| Formula | Symmetry | Case | lab value | Theory | Result |
|---|---|---|---|---|---|
| SnGa4O7 | Pmn21, no. 31 | germanium-for-tin substitution, 1 of 4 replaced | - | HISS | calculated widest gap near the Fermi level 4.566 eV; calculated gap between filled and empty levels 4.566 eV |
| Ba7F12Cl2 | P-6, no. 174 | neutral fluorine-site vacancy (next to 4 Ba and 5 F), periodic cell with 42 atoms | - | DFT (r2SCAN) | calculated widest gap near the Fermi level 5.070 eV; calculated gap between filled and empty levels 1.019 eV |
| monoclinic Lu2O3 | C2/m | P substituting for O (site 2 of 5), 1 in 18 | undoped Lu2O3 (cubic, Ia-3): band gap = 5.8 eV | PBE0 | calculated widest gap near the Fermi level 2.620 eV; calculated gap between filled and empty levels 2.620 eV; net spin moment of the cell 1 μB; largest spin moment on one atom 0.366 μB |
| AgHg2AlTe4 | I-42m | - | - | hybrid DFT (HSE06) | calculated widest gap near the Fermi level 0.889 eV; calculated gap between filled and empty levels 0.889 eV |
| Na2Nb2Se3S | P3m1, no. 156 | neutral selenium-site vacancy (site 3 of 3), periodic cell with 32 atoms | - | r²SCAN+rVV10 | calculated widest gap near the Fermi level 0.467 eV; calculated gap between filled and empty levels 0.467 eV |
| TaNbO5 | Cc, no. 9 | - | - | DD-RSH-CAM | calculated widest gap near the Fermi level 5.500 eV; calculated gap between filled and empty levels 5.500 eV |
| MgCd3Sn2O8 | Imm2, no. 44 | antimony-for-tin substitution, 1 of 4 replaced | - | hybrid DFT (HSE06) | calculated widest gap near the Fermi level 1.845 eV; calculated gap between filled and empty levels 0.000 eV |
| CdZnIn4O8 | C2/m | - | - | hybrid DFT (HSE06) | calculated widest gap near the Fermi level 1.750 eV; calculated gap between filled and empty levels 1.750 eV |